Calculated properties

P-62m Pd2Si(10-10) on Aea2 Si2CN4(100) was studied in r2SCAN+rVV10, where its shortest distance across equals 1.76 Å.
the F-43m CuBr(110)/I-42d CuGaSe<sub>2</sub>(110) interface was studied in r2SCAN+rVV10 with HSE06 band edges, where its valence offset (film less substrate) equals -0.260 eV and its conduction offset (film less substrate) equals 0.564 eV.
the β-Al<sub>0.25</sub>In<sub>0.25</sub>Ga<sub>1.5</sub>O<sub>3</sub>/β-Al<sub>0.75</sub>In<sub>0.5</sub>Ga<sub>0.75</sub>O<sub>3</sub> interface, strained to β-Ga<sub>2</sub>O<sub>3</sub> (001) was studied in a dielectric-dependent hybrid + SOC, where its electron barrier from the first layer into the second equals 0.0601 eV, its calculated first layer's gap equals 5.04 eV and its calculated second layer's gap equals 4.99 eV.
Within r2SCAN+rVV10, P63/mmc Sr(0001) on C2/c Pd5B2(100) is found to have a shortest distance across of 2.75 Å.